Computed values

## CuNiF6 in R-3, No. 148
r2SCAN+U results
C11: 90.8 GPa
C12: -10.5 GPa
C13: 41.2 GPa
C33: 134 GPa
C44: 69.8 GPa
C14: -30.4 GPa

## SrBr2 in Pnma
r2SCAN+rVV10 results
C11: 39.7 GPa
C12: 15.6 GPa
C13: 17.2 GPa
C22: 32.3 GPa
C23: 14.7 GPa
C33: 44.8 GPa